First-principles data

We ran HSE06 on sulfur incorporated on the oxygen sublattice (SO) in monoclinic HfO2 (P21/c, No. 14) (at the O site with 3 Hf neighbors (average distance 2.08 Å), spin moment 1 μB in the +3 charge state and 0 μB in the +2 charge state) (remark: it has rearranged away from the named sites; one charge is never the lowest (negative U); such energies were too low in their lab check) and found that its classical (Franck-Condon) emission energy for radiative electron capture at charge +3 is 3.33 eV.